First-principles data

In the lab, Al4GeO8 (phase not stated) shows a density of 3.63 g/cm³. At the HSE06 level, Al4GeO8 (space group C2/m) shows a computed minimum vertical gap between the valence and conduction bands of 6.05 eV, a density of 4.00 g/cm³ and an energy relative to competing phases of 13 meV per atom.
At the r²SCAN+rVV10 level, AsClTe (space group Pnma) shows an E_f of -0.4 eV/atom.
According to r²SCAN+rVV10, Ag2Bi2O3 (space group C2) has an average volume per atom of 17 Å^3/atom.
At the r2SCAN level, InN6W2Y (space group P31m) shows an E_f of -0.4 eV/atom.
At the r²SCAN+D4 level, BrIZr (space group R3m) shows a K0 of 28 GPa.
At the r2SCAN level, Ge5SiSn (space group P-1) shows a net spin moment of 0.0 μB per atom.
According to r²SCAN+U, the (010) face of FeLiO7P2 (space group Aem2) has an ionisation energy of 5.3 eV.
At the r2SCAN level, B2Ru3Ti (space group Pnma) shows an average volume per atom of 11 Å^3/atom.
According to r2SCAN, Mo3CrRh12 (space group P-6m2) has an E_f of -0.2 eV/atom.
According to r²SCAN+rVV10, Ga2PdTe5Zn (space group P3m1) has an E_f of -0.3 eV/atom.
At the r2SCAN level, Ni3Sn (space group I4/mmm) shows a relative excess of the density of states just below the Fermi level over that just above of 21 % and a min(DOS just below EF, DOS just above EF) of 0.52 per eV per atom.
According to r2SCAN, the (211) face of Ir6ScSn (space group Fm-3m) has a γ_surf of 2.2 J/m2.
According to r²SCAN+DMFT at 600 K with a fixed double counting, paramagnetic, CrMn3MoSc (space group P6_3mc) (double counting: fixed, bands: r2scan, kelvin: 600) has a band gap of the paramagnetic state from DMFT of 0.0 eV, a maximum single-axis long-lived local moment of the paramagnetic phase from DMFT of 0.84 μB and a maximum root-mean-square z component of the instantaneous local moment in DMFT of 2.26 μB.
At the r2SCAN level, AuPdV (space group C2) shows a maximum local magnetic moment of 1.96 μB, a volume magnetization μ0M of 0.00 T, a Fermi-level spin polarization magnitude of 0.00 % and an energy advantage of parallel spin alignment over the best alternative arrangement of -81.7 meV per magnetic atom.
At the r2SCAN level, In2N (space group P42/nmc) shows an E_f of 0.2 eV/atom.
At the r2SCAN level, CrPa2Si2 (space group Amm2) shows an E_f of -0.4 eV/atom.
At the r2SCAN level, FMn2N (space group I4_1/amd) shows a density of 5.07 g/cm³, an energy relative to competing phases of 154 meV per atom and an atomisation energy per atom of 4.33 eV/atom.
At the r²SCAN+rVV10 level, BaBiCs (space group P-62m) shows a density of 5.47 g/cm³ and an atomisation energy per atom of 2.70 eV/atom.
In experiments on B2O3 (amorphous), the density is 1.843 g/cm³. In experiments on B2O3 (phase not stated), the cohesive energy is 754.43 kcal/mol, or 6.5431 eV per atom (single crystal, atomization enthalpy at 298.15 K). According to r²SCAN+rVV10, B2O3 (space group P6_3) has a density of 1.11 g/cm³, an energy relative to competing phases of 103 meV per atom and an atomisation energy per atom of 6.71 eV/atom.
At the r2SCAN level, O5PV (space group P6_3/m) shows a computed minimum vertical gap between the valence and conduction bands of 1.58 eV.
At the r2SCAN level, GaGe (space group Imm2) shows an average volume per atom of 21 Å^3/atom.
At the r2SCAN level, Al5Mo3Ti2 (space group Pmmm) shows an E_f of -0.3 eV/atom.
At the r²SCAN+U level, Cr2O10P2Zn (space group P2_1/c) shows a maximum local magnetic moment of 1.79 μB, a volume magnetization μ0M of 0.29 T and an energy advantage of parallel spin alignment over the best alternative arrangement of 1 meV per magnetic atom.
At the r²SCAN+rVV10 level, the (11-23) face of In2SeSn (space group R3m) shows a γ_surf of 0.4 J/m2.